Compound & Symmetry & System & experiment & Theory & Result \\
\hline
Mn6Fe7 & I4/mmm & - & - & Meep, on r2SCAN & ER of the wire-grid polarizer (WGP) at 193 nm 10.6 dB; wire-grid polarizer transmittance at 193 nm 24 % \\
Ti2AlN & P63/mmc & - & - & isotropic Eliashberg theory in r2SCAN & superconducting T_c within the isotropic approximation to Eliashberg theory 0.0 K \\
Zr5Sb3O & P63/mcm & (11-22) surface plane & - & PBEsol & work function 3.78 eV \\
Ca5Pd6Ge6 & Im-3m & - & - & r2SCAN, from the optical spectrum & intraband plasma energy ħω_p 3.90 eV \\
Ba2Ca2Bi2S & I4/mmm & - & - & HSE06 & theoretical smallest direct gap 1.02 eV; D_calc 5.24 g/cc; energy relative to the most stable decomposition products -26 meV/atom \\
Hf4AlP & P4/mcc & (001) surface & - & r2SCAN & surface energy 2.07 J m⁻² \\
Cu2Cr3TiSe8 & R-3m & - & - & r2SCAN & mean interband contribution to Im ε between 800 and 2500 nm 8.9; spectrally averaged (700–1350 nm) volume-normalised absorption of a small nanosphere in water 5.0 μm² per μm³; spectrally averaged (400–700 nm) volume-normalised absorption of a small nanosphere in water 13.2 μm² per μm³ \\
NiAs-type MgTe & P63/mmc & - & MgTe (wurtzite (B4), P63mc): formation enthalpy = -208 kJ/mol (298 K) & r2SCAN+rVV10 & ΔH_f -1.01 eV/atom \\
SrNi2Ge & P63/mmc & - & - & r2SCAN+rVV10 & bulk modulus B_0 83 GPa \\
Fe4O5 & Cmcm & - & - & r2SCAN+U, with HSE06's ε∞ & static relative permittivity 23.2 \\
MgZn3S4 & P-43m & - & - & r2SCAN+rVV10 & ΔH_f -1.13 eV/atom \\
LiNbO3-type ZnTiO3 & R3c & - & - & AMSET without the carriers' screening of phonons (r2SCAN's bands fitted to HSE06's, with spin-orbit coupling) & relative contribution of polar optical phonons to hole scattering in the pure crystal at room temperature 81 %; AMSET p-type PF_best/PF_worst at room temperature and the optimal doping for the best axis 1.9; (S²σ)_max for hole doping along the highest-PF axis (AMSET, T = 300 K) 6.8 μW/(cm K²); AMSET electrical conductivity at room temperature for a hole concentration of 10¹⁹ cm⁻³ 14 S/cm; μ_h (p = 10¹⁹ cm⁻³, 300 K, AMSET) 9 cm²/(V s) \\